In<sub>5</sub>GaSe<sub>6</sub>, V<sub>In</sub><sup>0</sup> (site 4 of 5) in a sheet, relative to the pure elements, supercell of 36 atoms; PET-OMat-S (machine-learned potential); E<sub>f</sub> 1.8 eV
Ga4PAsSb2 [P3m1]; DFT-HSE06 (remark: doubtful: the step to a band edge, which was taken from another method's bands, may not hold here); calculated HOMO-LUMO gap 0.000 eV